[r2SCAN+SOC] Rh5Sn (space group No. 65): mean atomic volume = 15 Å3/atom
[LDA] ZnPd2In (space group No. 123): K0 = 168 GPa
[r2SCAN+SOC] Ti2W (space group I4/mmm): D(E) averaged from about 0.2 eV below to about 0.2 eV above EF = 1.584 states/eV per atom, average Fermi velocity = 2.662 10⁵ m/s
[HSE] Ba2Mn2Ni2Sb3As (space group No. 5) (remark: doubtful): mean atomic volume = 25 Å3/atom